- AlLuZnSe4 [No. 82], at a pressure of 1 GPa: PET-OMAD-S (machine-learned potential) mean atomic volume 23.3 Å³/atom
- BiAg2PO6 [No. 12], in the Ag2VPO6 lattice: HSE06 ⟨dNN⟩ 1.823 Å, average Bi-site bond length (2 nearest neighbors) 2.013 Å